Q: What does r2SCAN+rVV10 give for AsTe (P-1) (at 300 K)?
A: The frequency below which heat is carried (50%) is 27 cm-1 and the frequency below which heat is carried (90%) is 67 cm-1.

Q: What does r2SCAN+U give for VO (Pmmn) (at 600 K)?
A: The frequency below which heat is carried (50%) is 136 cm-1 and the frequency below which heat is carried (90%) is 244 cm-1.

Task: estimate the r²SCAN result for MnV2Se2S2 (C2/m) (at 600 K).
Answer: frequency below which heat is carried (50%) 63 cm-1 and frequency below which heat is carried (90%) 165 cm-1

Q: What does r2SCAN+rVV10 give for Cs6K3GaSb4 (P63/mmc) (at 300 K)?
A: The frequency below which heat is carried (50%) is 23 cm-1 and the frequency below which heat is carried (90%) is 62 cm-1.

Task: estimate the r²SCAN result for α-Tb2S3 (at 600 K).
Answer: frequency below which heat is carried (50%) 51 cm-1 and frequency below which heat is carried (90%) 120 cm-1

Q: What does r2SCAN+U give for MoSiP3O11 (R-3c) (at 600 K)?
A: The frequency below which heat is carried (50%) is 48 cm-1 and the frequency below which heat is carried (90%) is 197 cm-1.

Task: estimate the r2SCAN+rVV10 result for V3MoS8 (Cm) (at 300 K).
Answer: frequency below which heat is carried (50%) 103 cm-1 and frequency below which heat is carried (90%) 198 cm-1

Task: estimate the r2SCAN+rVV10 result for SnS2 (R-3m) (at 600 K).
Answer: frequency below which heat is carried (50%) 66 cm-1 and frequency below which heat is carried (90%) 143 cm-1

Q: What does r²SCAN give for BaSrNF (R3m) (at 300 K)?
A: The frequency below which heat is carried (50%) is 61 cm-1 and the frequency below which heat is carried (90%) is 159 cm-1.

Task: estimate the r²SCAN result for Gd5As2O10I (C2/m) (at 600 K).
Answer: frequency below which heat is carried (50%) 55 cm-1 and frequency below which heat is carried (90%) 400 cm-1

Q: What does r²SCAN give for Na3IrO4 (Cmmm) (at 600 K)?
A: The frequency below which heat is carried (50%) is 119 cm-1 and the frequency below which heat is carried (90%) is 444 cm-1.

Task: estimate the r²SCAN result for Fe13Ge3 (Pm-3m) (at 300 K).
Answer: frequency below which heat is carried (50%) 87 cm-1 and frequency below which heat is carried (90%) 228 cm-1

Q: What does r2SCAN+U give for SrMn3(P2O7)2 (P21/c) (at 600 K)?
A: The frequency below which heat is carried (50%) is 58 cm-1 and the frequency below which heat is carried (90%) is 191 cm-1.

Q: What does r²SCAN give for GaCrS3 (C2/c) (at 600 K)?
A: The frequency below which heat is carried (50%) is 47 cm-1 and the frequency below which heat is carried (90%) is 98 cm-1.

Task: estimate the r²SCAN result for CaO2 (C2/c) (at 300 K).
Answer: frequency below which heat is carried (50%) 144 cm-1 and frequency below which heat is carried (90%) 261 cm-1

Q: What does r²SCAN give for Ba3ZrSn2O9 (P-3m1) (at 600 K)?
A: The frequency below which heat is carried (50%) is 77 cm-1 and the frequency below which heat is carried (90%) is 277 cm-1.